First-principles data

crystal; space group; theory; remark; ΔH_mix relative to Cu2ZrTe3 (C2/m) and Cu2ZrS3 (C2/m) [meV atom⁻¹]
Cu4Zr2Te5S; Cm; vdW-DF-C09; doubtful: it includes the strain energy of another functional's geometry; 1.748